Relaxed structures from a DFT study of these cases:
- an N vacancy with added OH near the interface of Si3N4 on Si(001)
- an N vacancy near the interface of Si3N4 on Si(001)

They can include metastable forms and reference structures, such as a clean host or a free molecule. Learned potentials proposed many of the starting structures, and made any amorphous part.

A periodic cell (H19N71OSi163), relaxed in r2SCAN:
254
Lattice="11.5491 0 0 0 11.5491 0 0.5542 0.4135 28.1478" pbc="T T T"
N 6.844 3.526 0.025
Si 6.554 8.946 0.046
N 11.387 5.021 0.082
N 6.551 10.634 0.125
H 0.084 5.99 0.247
N 4.024 3.93 0.461
N 4.152 0.223 0.573
Si 9.705 0.449 0.799
Si 9.915 4.551 0.981
Si 9.707 8.455 0.979
Si 2.466 3.459 1.142
Si 5.627 3.797 1.212
Si 2.546 11.52 1.242
Si 2.812 7.728 1.329
Si 5.641 11.415 1.412
Si 5.206 7.834 1.551
Si 9.964 2.364 2.217
Si 2.121 5.666 2.342
Si 9.765 6.383 2.379
Si 5.88 5.807 2.507
Si 9.625 10.2 2.485
Si 5.989 1.919 2.576
Si 2.164 9.639 2.58
Si 2.266 1.808 2.706
Si 5.716 9.681 2.932
Si 8.034 2.166 3.723
Si 0.185 6.061 3.7
Si 0.201 2.152 3.787
Si 7.87 6.051 3.772
Si 0.099 9.889 3.766
Si 3.964 5.776 3.888
Si 7.823 9.852 3.957
Si 4.146 1.937 4.056
Si 3.842 9.74 4.224
Si 0.192 4.115 5.107
Si 7.934 4.083 5.117
Si 0.174 7.932 5.141
Si 0.172 0.231 5.192
Si 7.898 0.277 5.226
Si 7.857 7.889 5.242
Si 4.054 3.934 5.303
Si 3.956 7.705 5.32
Si 4.011 0.13 5.495
Si 9.839 4.067 6.511
Si 9.819 0.191 6.596
Si 2.071 4.041 6.564
Si 6.029 4.042 6.562
Si 5.938 7.847 6.601
Si 2.029 7.855 6.615
Si 9.819 7.868 6.55
Si 2.02 0.213 6.689
Si 6.02 0.198 6.685
Si 9.829 2.163 7.912
Si 9.833 5.956 7.928
Si 9.824 9.782 7.944
Si 2.053 2.164 7.987
Si 5.992 2.159 7.982
Si 2.071 5.942 7.962
Si 5.984 5.943 7.962
Si 2.081 9.779 7.973
Si 5.987 9.768 7.973
Si 4.024 2.169 9.295
Si 7.931 2.167 9.313
Si 11.702 2.166 9.349
Si 11.727 5.944 9.337
Si 4.027 5.97 9.291
Si 7.914 5.96 9.303
Si 4.035 9.79 9.303
Si 7.907 9.759 9.33
Si 11.732 9.762 9.349
Si 4.039 0.2 10.595
Si 7.92 0.202 10.596
Si 11.737 0.192 10.626
Si 4.022 4.082 10.686
Si 7.908 4.084 10.711
Si 11.736 4.076 10.744
Si 7.917 7.837 10.719
Si 11.749 7.834 10.741
Si 4.042 7.867 10.698
Si 5.98 0.239 11.912
Si 2.127 0.227 11.957
Si 5.947 4.097 12.04
Si 9.823 11.694 11.969
Si 2.133 4.097 12.1
Si 9.821 4.094 12.094
Si 5.973 7.846 12.068
Si 9.828 7.814 12.112
Si 2.139 7.854 12.114
Si 6.052 9.876 13.249
Si 5.92 2.135 13.311
Si 9.83 2.081 13.269
Si 2.105 9.878 13.326
Si 2.169 2.122 13.36
Si 9.838 9.788 13.367
Si 5.931 5.947 13.53
Si 9.834 5.947 13.592
Si 2.169 5.958 13.593
Si 7.887 2.018 14.543
Si 4.117 10.006 14.507
Si 11.746 2.056 14.603
Si 7.911 9.769 14.697
Si 11.75 9.836 14.736
Si 4.064 2.216 14.782
Si 7.842 5.865 14.915
Si 11.795 5.968 14.987
Si 4.082 5.989 15.069
Si 4.107 0.239 16.034
Si 4.149 8.263 15.975
Si 7.927 11.741 15.98
Si 7.898 3.753 16.069
Si 11.749 3.837 16.097
Si 7.797 7.881 16.146
Si 11.671 11.782 16.067
Si 0.327 8.027 16.249
Si 4.086 3.925 16.49
H 9.622 9.798 17.175
Si 2.125 0.282 17.295
Si 9.821 3.175 17.281
Si 9.769 8.306 17.3
Si 9.741 0.713 17.401
Si 2.391 8.751 17.415
Si 6.065 11.706 17.381
Si 5.933 8.544 17.473
Si 6.199 3.243 17.636
Si 1.976 3.429 17.599
O 2.183 1.812 18.015
N 6.09 10.145 18.186
N 2.116 10.34 18.286
N 6.274 1.567 18.448
N 2.801 7.453 18.523
N 5.674 7.389 18.748
H 6.412 6.696 18.837
H 11.615 7.159 18.84
N 9.788 4.015 18.86
H 6.824 10.097 18.908
H 11.858 0.779 18.967
N 6.662 4.336 18.957
N 1.374 4.384 18.985
N 4.03 5.109 19.434
Si 4.195 6.844 19.406
Si 1.371 7.343 19.5
N 11.058 9.906 19.517
Si 9.792 8.663 19.609
Si 9.784 11.118 19.582
Si 8.232 4.056 19.692
Si 11.32 4.144 19.738
Si 1.194 10.186 19.798
N 8.608 9.933 20.06
Si 6.397 1.684 20.215
Si 5.372 4.297 20.188
Si 2.485 4.894 20.255
Si 11.83 1.083 20.423
N 1.634 8.742 20.5
N 7.801 2.617 20.643
N 11.837 2.745 20.623
N 5.088 2.702 20.702
N 1.747 6.338 20.779
N 10.252 0.55 20.884
H 3.962 10.276 20.88
N 9.292 7.709 20.992
N 1.46 11.475 20.974
N 8.396 5.036 21.107
H 6.07 8.642 21.059
H 9.641 1.308 21.182
N 10.976 5.018 21.242
N 4.148 7.175 21.185
N 5.972 0.542 21.493
Si 2.564 7.74 21.509
H 6.503 5.799 21.608
Si 8.299 9.142 21.601
N 5.774 5.097 21.67
Si 9.622 6.115 21.688
N 3.07 4.366 21.808
N 6.573 9.171 21.771
N 3.958 10.393 21.896
Si 11.204 3.464 22.04
Si 8.244 3.598 22.031
Si 4.867 1.777 22.152
Si 4.272 5.703 22.21
Si 5.676 10.554 22.297
Si 2.626 11.455 22.296
N 3.158 1.557 22.372
N 9.733 2.818 22.444
H 11.57 8.762 22.485
Si 2.492 3.09 22.829
H 10.995 11.471 22.827
N 11.293 7.96 23.039
N 2.392 8.087 23.101
N 0.799 3.006 23.191
N 8.94 9.508 23.223
N 9.303 6.382 23.427
N 7.927 3.802 23.749
N 5.426 2.017 23.811
Si 9.808 8.064 23.831
N 10.882 11.476 23.842
N 8.205 0.931 23.863
Si 9.058 2.417 23.948
N 4.208 5.938 23.914
Si 1.092 7.419 23.92
N 2.107 10.827 23.872
N 6.033 10.809 24.005
N 1.35 5.775 24.068
H 4.434 7.907 24.24
Si 9.211 11.058 24.177
Si 2.659 9.225 24.337
Si 6.57 0.866 24.445
N 3.062 3.517 24.369
H 0.585 5.262 24.497
Si 8.379 5.318 24.494
Si 2.812 5.192 24.738
N 4.293 8.8 24.703
Si 11.964 2.727 24.829
Si 0.784 11.517 24.804
N 7.035 6.302 24.89
Si 5.488 5.63 25.016
N 10.257 2.496 25.09
Si 4.45 2.783 25.062
N 1.391 8.404 25.329
Si 5.546 9.755 25.293
N 1.269 1.475 25.541
N 10.088 8.383 25.556
N 5.223 4.128 25.784
N 11.94 4.077 25.883
N 8.791 10.822 25.855
N 9.108 4.878 26.024
N 6.565 1 26.189
N 11.885 10.689 26.175
N 3.909 1.72 26.311
Si 10.305 3.718 26.259
N 6.972 8.83 26.29
Si 11.656 9.012 26.275
Si 8.811 9.212 26.358
N 2.8 5.33 26.478
Si 6.756 7.068 26.451
N 4.739 10.568 26.527
N 5.181 6.506 26.569
Si 2.291 1.708 26.941
Si 5.024 0.626 26.999
H 4.03 10.028 27.006
Si 7.994 11.929 27.029
Si 1.403 4.567 27.148
Si 4.428 5.052 27.065
H 10.282 3.262 27.646
Si 8.572 5.077 27.69
N 7.777 6.576 27.697
Si 11.995 11.055 27.846
N 9.033 1.32 27.893
N 2.043 3.176 27.935
H 2.987 8.328 28.046
N 11.602 9.218 28.046
N 2.031 11.877 28.003
H 7.735 2.971 28.117
H 8.37 7.307 28.081
N 8.836 8.993 28.069

A periodic cell (H19N71OSi163, charge +1, net moment 1 μB), relaxed in r2SCAN:
254
Lattice="11.5491 0 0 0 11.5491 0 0.5542 0.4135 28.1478" pbc="T T T"
N 6.858 3.518 0.023
N 11.399 5.013 0.07
Si 6.574 8.939 0.068
N 6.567 10.628 0.131
H 0.111 5.974 0.259
N 4.038 3.926 0.465
N 4.165 0.213 0.577
Si 9.72 0.443 0.816
Si 9.93 4.539 0.975
Si 9.72 8.446 0.995
Si 2.478 3.459 1.145
Si 5.643 3.793 1.215
Si 2.556 11.515 1.245
Si 2.812 7.728 1.321
Si 5.653 11.41 1.421
Si 5.207 7.827 1.551
Si 9.971 2.364 2.22
Si 2.122 5.668 2.337
Si 9.766 6.372 2.375
Si 5.883 5.803 2.508
Si 9.625 10.197 2.491
Si 5.994 1.918 2.579
Si 2.161 9.636 2.577
Si 2.265 1.808 2.703
Si 5.715 9.674 2.934
Si 8.036 2.171 3.722
Si 0.183 6.061 3.698
Si 0.202 2.158 3.788
Si 7.869 6.053 3.771
Si 0.097 9.892 3.767
Si 3.96 5.779 3.882
Si 4.142 1.942 4.05
Si 7.819 9.855 3.958
Si 3.835 9.742 4.219
Si 0.179 4.12 5.108
Si 7.924 4.087 5.115
Si 0.161 7.935 5.137
Si 0.162 0.236 5.186
Si 7.888 0.283 5.219
Si 7.848 7.893 5.239
Si 4.039 3.938 5.296
Si 3.942 7.708 5.314
Si 3.996 0.135 5.483
Si 9.822 4.078 6.512
Si 9.803 7.877 6.548
Si 9.806 0.201 6.587
Si 2.057 4.049 6.56
Si 6.011 4.048 6.552
Si 2.015 7.863 6.608
Si 5.923 7.855 6.592
Si 2.006 0.222 6.679
Si 6.003 0.208 6.668
Si 9.805 2.169 7.905
Si 5.955 5.949 7.947
Si 9.802 5.97 7.931
Si 9.802 9.797 7.933
Si 2.03 2.171 7.978
Si 5.965 2.164 7.968
Si 2.046 5.952 7.955
Si 2.06 9.791 7.962
Si 5.961 9.783 7.954
Si 3.999 2.177 9.284
Si 7.899 2.172 9.298
Si 11.677 2.175 9.338
Si 4.002 5.983 9.279
Si 7.87 5.976 9.299
Si 11.701 5.959 9.328
Si 4.011 9.808 9.289
Si 7.876 9.788 9.308
Si 11.708 9.778 9.335
Si 4.007 0.213 10.588
Si 7.877 0.217 10.598
Si 11.705 0.205 10.617
Si 3.992 4.093 10.667
Si 7.866 4.085 10.69
Si 11.703 4.087 10.728
Si 4.008 7.886 10.679
Si 7.854 7.876 10.689
Si 11.715 7.855 10.725
Si 2.092 0.239 11.949
Si 5.935 0.263 11.923
Si 5.911 4.106 12.026
Si 9.787 11.709 11.958
Si 2.101 4.113 12.075
Si 9.776 4.099 12.065
Si 9.763 7.835 12.053
Si 2.109 7.877 12.095
Si 5.921 7.904 12.064
Si 2.138 2.142 13.34
Si 9.794 2.097 13.26
Si 5.864 2.158 13.327
Si 9.763 9.785 13.329
Si 2.058 9.893 13.323
Si 5.949 9.926 13.296
Si 5.917 5.979 13.473
Si 9.76 5.976 13.518
Si 2.137 5.977 13.559
Si 7.846 2.039 14.532
Si 11.724 2.073 14.584
Si 4.008 10.099 14.599
Si 7.85 9.78 14.684
Si 11.675 9.793 14.682
Si 3.993 2.254 14.808
Si 7.804 5.889 14.888
Si 11.708 5.991 14.876
Si 4.088 6.025 14.991
Si 4.137 8.251 15.94
Si 11.68 3.91 16.014
Si 11.554 11.745 15.969
Si 7.833 11.751 15.956
Si 7.875 3.78 16.052
Si 7.757 7.897 16.139
Si 3.936 0.357 16.184
Si 11.816 7.973 16.2
Si 4.087 4.022 16.446
H 9.618 9.797 17.174
Si 9.672 0.72 17.339
Si 9.807 3.196 17.257
Si 9.735 8.301 17.292
Si 2.351 8.555 17.349
Si 1.937 3.858 17.444
Si 1.844 11.66 17.375
Si 5.984 11.728 17.386
Si 5.893 8.552 17.464
Si 6.185 3.266 17.626
N 2.087 10.122 18.199
N 6.033 10.158 18.188
N 6.258 1.584 18.443
O 1.216 1.075 18.639
N 2.758 7.363 18.553
N 5.647 7.388 18.738
N 9.806 4.028 18.848
H 6.392 6.699 18.812
N 1.338 4.612 18.947
H 11.576 7.183 18.942
H 6.774 10.123 18.9
N 6.662 4.347 18.955
Si 4.189 6.815 19.411
N 4.032 5.082 19.455
N 11.116 9.878 19.462
Si 9.884 11.128 19.482
Si 1.36 7.266 19.569
Si 9.811 8.666 19.602
Si 8.241 4.066 19.666
Si 11.334 4.236 19.711
Si 1.234 10.035 19.708
Si 0.585 1.242 20.141
N 8.716 10.007 20.11
Si 6.428 1.679 20.202
Si 5.388 4.285 20.197
Si 2.489 4.887 20.285
H 2.579 11.815 20.277
N 10.594 0.659 20.579
N 7.838 2.608 20.6
N 0.462 2.854 20.571
N 1.658 8.7 20.56
N 5.116 2.684 20.711
N 1.748 11.497 20.796
N 1.756 6.309 20.878
H 10.015 1.406 20.977
N 9.322 7.722 20.989
H 6.146 8.654 21.038
H 3.98 10.083 20.994
N 8.418 5.028 21.091
N 10.98 5.026 21.248
N 4.169 7.154 21.194
N 6.02 0.536 21.497
H 6.542 5.77 21.616
Si 2.592 7.697 21.564
Si 8.367 9.163 21.613
N 5.803 5.079 21.675
Si 9.626 6.119 21.69
N 3.111 4.329 21.813
N 6.643 9.174 21.761
Si 11.267 3.457 22.007
Si 8.314 3.566 21.987
N 4.041 10.354 21.974
Si 4.937 1.775 22.171
Si 4.309 5.681 22.221
Si 5.764 10.549 22.316
N 3.214 1.525 22.39
N 9.803 2.739 22.36
Si 2.758 11.416 22.427
H 11.607 8.764 22.529
Si 2.535 3.074 22.844
H 11.031 11.515 22.822
N 11.324 7.95 23.063
N 2.426 8.072 23.145
N 0.843 2.981 23.171
N 8.984 9.504 23.237
N 9.32 6.382 23.424
N 8.019 3.779 23.697
N 5.471 2.012 23.826
N 10.911 11.473 23.833
N 8.246 0.915 23.854
Si 9.125 2.386 23.896
N 4.234 5.919 23.918
Si 9.836 8.052 23.851
N 2.122 10.796 23.902
Si 1.116 7.403 23.95
N 6.088 10.799 24.022
N 1.376 5.758 24.072
H 4.482 7.905 24.241
Si 9.24 11.045 24.193
N 3.093 3.498 24.38
Si 2.696 9.185 24.395
Si 6.617 0.861 24.464
H 0.616 5.247 24.517
Si 8.409 5.296 24.483
Si 2.84 5.179 24.746
N 4.336 8.784 24.729
Si 12.008 2.723 24.817
Si 0.792 11.516 24.827
N 7.061 6.275 24.883
Si 5.513 5.618 25.024
N 10.304 2.49 25.051
Si 4.485 2.772 25.08
Si 5.592 9.742 25.312
N 1.414 8.386 25.364
N 1.303 1.466 25.534
N 10.108 8.37 25.573
N 5.25 4.118 25.794
N 11.968 4.068 25.873
N 8.816 10.811 25.863
N 9.127 4.847 26.01
N 6.596 0.998 26.199
Si 10.331 3.695 26.242
N 11.888 10.681 26.185
N 3.936 1.706 26.313
N 6.998 8.818 26.286
Si 11.671 9.001 26.302
Si 6.787 7.054 26.447
Si 8.829 9.201 26.372
N 2.824 5.324 26.48
N 4.763 10.564 26.525
N 5.21 6.498 26.567
Si 2.317 1.7 26.947
Si 5.052 0.617 27.01
H 4.091 10.009 27.038
Si 8.02 11.922 27.045
Si 1.424 4.559 27.148
Si 4.451 5.048 27.074
H 10.311 3.225 27.623
Si 8.595 5.056 27.681
N 7.816 6.563 27.683
N 9.062 1.315 27.893
N 2.064 3.169 27.928
Si 12.009 11.052 27.863
H 2.997 8.333 28.036
N 2.047 11.869 27.999
H 7.746 2.962 28.121
H 8.398 7.291 28.085
N 8.852 8.986 28.079
N 11.617 9.215 28.062

A periodic cell (H19N71OSi163, charge +1, net moment 1 μB), relaxed in r2SCAN:
254
Lattice="11.5491 0 0 0 11.5491 0 0.5542 0.4135 28.1478" pbc="T T T"
N 6.862 3.518 0.03
N 11.406 5.01 0.081
Si 6.573 8.939 0.057
N 6.568 10.628 0.129
H 0.113 5.975 0.258
N 4.042 3.92 0.472
N 4.168 0.211 0.579
Si 9.722 0.445 0.807
Si 9.933 4.541 0.979
Si 9.721 8.452 0.99
Si 2.482 3.451 1.148
Si 5.646 3.79 1.22
Si 2.559 11.511 1.246
Si 2.816 7.724 1.326
Si 5.657 11.407 1.419
Si 5.211 7.828 1.55
Si 9.973 2.363 2.22
Si 2.126 5.663 2.341
Si 9.771 6.377 2.377
Si 5.887 5.804 2.51
Si 9.629 10.2 2.49
Si 5.997 1.914 2.582
Si 2.165 9.633 2.58
Si 2.268 1.801 2.708
Si 5.719 9.673 2.935
Si 8.04 2.169 3.724
Si 0.186 6.06 3.7
Si 0.204 2.154 3.789
Si 7.873 6.053 3.772
Si 0.1 9.889 3.768
Si 3.965 5.777 3.885
Si 7.824 9.854 3.958
Si 4.147 1.939 4.053
Si 3.84 9.74 4.222
Si 0.181 4.117 5.109
Si 7.928 4.086 5.116
Si 0.165 7.933 5.14
Si 0.164 0.234 5.189
Si 7.892 0.281 5.222
Si 7.852 7.892 5.241
Si 4.044 3.936 5.299
Si 3.948 7.706 5.318
Si 4.001 0.133 5.488
Si 9.825 4.074 6.514
Si 9.809 0.198 6.591
Si 2.061 4.046 6.561
Si 6.016 4.046 6.556
Si 2.019 7.861 6.61
Si 5.929 7.853 6.597
Si 9.807 7.875 6.552
Si 2.009 0.219 6.681
Si 6.007 0.206 6.673
Si 9.808 2.166 7.91
Si 9.807 5.966 7.933
Si 9.804 9.794 7.938
Si 2.034 2.169 7.981
Si 5.97 2.163 7.973
Si 2.05 5.949 7.956
Si 5.963 5.947 7.953
Si 2.063 9.788 7.965
Si 5.966 9.782 7.96
Si 4.002 2.175 9.287
Si 7.903 2.169 9.305
Si 11.681 2.173 9.342
Si 4.005 5.98 9.28
Si 7.879 5.971 9.307
Si 11.706 5.956 9.331
Si 4.015 9.805 9.292
Si 7.88 9.785 9.317
Si 11.712 9.776 9.339
Si 4.011 0.21 10.592
Si 7.883 0.215 10.607
Si 11.709 0.202 10.622
Si 3.995 4.091 10.67
Si 7.872 4.08 10.701
Si 11.707 4.084 10.732
Si 4.011 7.881 10.681
Si 7.861 7.871 10.698
Si 11.719 7.851 10.727
Si 5.937 0.257 11.927
Si 2.096 0.235 11.953
Si 5.91 4.103 12.032
Si 9.795 11.706 11.968
Si 2.105 4.112 12.08
Si 9.786 4.093 12.076
Si 9.773 7.837 12.063
Si 2.113 7.875 12.097
Si 5.923 7.891 12.066
Si 2.144 2.139 13.344
Si 9.807 2.091 13.277
Si 5.868 2.154 13.33
Si 9.778 9.787 13.346
Si 2.063 9.889 13.328
Si 5.963 9.912 13.291
Si 5.913 5.972 13.488
Si 9.757 5.975 13.523
Si 2.136 5.976 13.563
Si 7.849 2.037 14.534
Si 11.742 2.07 14.605
Si 4.023 10.069 14.589
Si 7.856 9.766 14.685
Si 11.693 9.796 14.705
Si 3.996 2.245 14.813
Si 7.803 5.883 14.898
Si 11.706 6.011 14.876
Si 4.077 6.031 15.006
Si 7.846 11.742 15.941
Si 11.651 3.927 16.011
Si 4.121 8.255 15.973
Si 11.592 11.748 16.011
Si 7.872 3.772 16.06
Si 7.756 7.889 16.147
Si 3.992 0.325 16.165
Si 11.814 7.978 16.225
Si 4.102 4.013 16.454
H 9.611 9.79 17.172
Si 9.674 0.7 17.331
Si 9.799 3.184 17.272
Si 9.729 8.294 17.309
Si 1.918 3.953 17.437
Si 2.336 8.558 17.401
Si 1.938 11.564 17.359
Si 6.02 11.715 17.4
Si 5.896 8.543 17.477
Si 6.195 3.253 17.644
H 1.502 2.097 18.243
N 6.059 10.147 18.196
N 2.077 10.114 18.279
N 6.275 1.575 18.45
N 2.745 7.344 18.57
O 1.399 1.169 18.686
N 5.638 7.373 18.738
H 6.39 6.697 18.835
N 9.806 4.006 18.864
H 6.789 10.105 18.919
N 6.662 4.339 18.963
N 1.327 4.624 18.963
H 11.568 7.161 18.965
Si 4.183 6.804 19.425
N 4.025 5.069 19.457
N 11.107 9.875 19.481
Si 9.872 11.112 19.459
Si 1.348 7.261 19.6
Si 9.809 8.666 19.617
Si 8.236 4.059 19.684
Si 11.329 4.225 19.735
Si 1.221 10.073 19.836
N 8.699 10.004 20.106
Si 6.426 1.67 20.22
Si 5.383 4.275 20.207
Si 0.621 1.2 20.3
Si 2.491 4.881 20.312
N 10.532 0.759 20.448
N 7.839 2.602 20.616
N 0.499 2.855 20.599
N 1.641 8.675 20.581
H 9.918 1.54 20.674
N 5.115 2.677 20.71
N 1.762 6.298 20.899
H 4.015 10.242 20.889
N 1.543 11.43 20.928
N 9.311 7.719 20.995
N 8.416 5.027 21.1
H 6.125 8.623 21.062
N 4.175 7.142 21.199
N 10.978 5.025 21.255
N 6.006 0.524 21.496
H 6.54 5.768 21.614
Si 2.604 7.7 21.576
Si 8.349 9.164 21.617
N 5.805 5.073 21.678
Si 9.623 6.12 21.699
N 3.121 4.324 21.828
N 6.626 9.168 21.764
N 4.007 10.355 21.904
Si 11.271 3.464 22.03
Si 8.31 3.568 22.005
Si 4.903 1.755 22.163
Si 4.312 5.673 22.233
Si 5.722 10.537 22.307
Si 2.679 11.412 22.305
N 3.186 1.525 22.37
N 9.804 2.763 22.379
H 11.618 8.756 22.531
H 11.058 11.463 22.818
Si 2.534 3.061 22.852
N 11.33 7.944 23.066
N 0.841 2.988 23.191
N 2.436 8.059 23.156
N 8.984 9.504 23.234
N 9.32 6.38 23.429
N 8.008 3.776 23.713
N 5.457 2.003 23.816
Si 9.84 8.053 23.85
N 10.917 11.472 23.827
N 8.242 0.913 23.85
Si 9.124 2.383 23.905
N 4.237 5.913 23.928
N 2.134 10.799 23.87
Si 1.122 7.4 23.959
N 6.072 10.794 24.011
N 1.375 5.754 24.086
Si 9.246 11.048 24.186
H 4.47 7.894 24.259
Si 6.608 0.854 24.45
N 3.094 3.493 24.387
Si 2.695 9.205 24.38
H 0.616 5.243 24.531
Si 8.409 5.294 24.491
N 4.332 8.786 24.724
Si 12.003 2.714 24.832
Si 2.841 5.172 24.753
Si 0.815 11.505 24.806
N 7.063 6.274 24.889
Si 5.517 5.61 25.031
N 10.299 2.481 25.067
Si 4.485 2.765 25.079
Si 5.587 9.742 25.306
N 1.418 8.391 25.364
N 1.308 1.459 25.536
N 10.111 8.371 25.571
N 5.254 4.109 25.798
N 11.965 4.059 25.887
N 8.821 10.813 25.859
N 9.129 4.848 26.018
N 6.594 0.99 26.19
N 11.9 10.683 26.175
N 3.938 1.703 26.318
Si 10.327 3.69 26.253
N 7 8.817 26.288
Si 11.676 9.006 26.295
Si 8.832 9.203 26.368
N 2.827 5.317 26.487
Si 6.787 7.053 26.451
N 4.768 10.557 26.531
N 5.213 6.49 26.575
Si 2.32 1.695 26.947
Si 5.054 0.612 27.009
H 4.076 10.009 27.024
Si 8.019 11.921 27.037
Si 4.453 5.039 27.077
Si 1.426 4.553 27.155
H 10.303 3.23 27.637
Si 8.597 5.059 27.687
N 7.816 6.564 27.689
N 9.056 1.316 27.894
N 2.066 3.163 27.936
Si 12.011 11.054 27.851
H 2.994 8.327 28.042
N 2.05 11.866 28.003
H 7.749 2.962 28.122
H 8.403 7.294 28.083
N 8.853 8.988 28.077
N 11.616 9.222 28.057
